Computed values

amorphous Si3N4 with 4.3 NH2 and 4.3 NH per nm², reaction N-H* + RuCpEt(CO)2 → N-RuEt(CO)2* + CpH (RuCpEt(CO)2 = dicarbonyl(cyclopentadienyl)(ethyl)ruthenium), 1.16 nm² cell, gas at 10 Pa; transition-state theory on HSE06-D3(BJ)//r2SCAN+rVV10 (remark: r2SCAN+rVV10 missed its lab check on sticking probabilities; a higher saddle may lie on the way; its edge-sharing tetrahedra may be unusually reactive; one patch of a glass that a learned potential made; the slab has a lower form); Arrhenius activation energy of the reaction from the adsorbed state (250 °C) 1.58 eV; log10 of the rate constant of the reaction from the adsorbed state in s⁻¹ (250 °C) -3.2; log10 of the reverse rate constant in s⁻¹ (250 °C) 8.3; log10 of the reaction probability per collision (250 °C) -13.2